Within HSE06 with spin–orbit coupling, the In$_{0.25}$Al$_{0.75}$N/GaN heterojunction, (0001) orientation, at the in-plane lattice constant of GaN is found to have a calculated first layer's gap of 3.57 eV and a calculated second layer's gap of 3.22 eV.